Calculated properties

r2SCAN+rVV10 predicts that Pb substituting for Al (site 3 of 3) in Ga4Al3P4As3 [R3m] (1 in 9) (remark: doubtful: the k-mesh, or the interpolation on it, may be too coarse) has a total spin magnetic moment of the cell of 0.250 μB and a maximum atom-resolved spin moment of 0.031 μB.